DFT results

When the Mn5Si(010) surface [No. 65] (top layer Mn, then Si) is calculated with r2SCAN, the work function is 3.80 eV. When Tb on Cu's site in CuSi2P3 [Cc] (in the growth that favours it most) is calculated with r²SCAN with HSE06 band edges (remark: further charges may be stable), the formation energy with Fermi level at valence band top (charge +2) is 2.50 eV, the formation energy with Fermi level at valence band top (charge +1) is 3.19 eV and the formation energy with Fermi level at valence band top (charge 0) is 4.12 eV.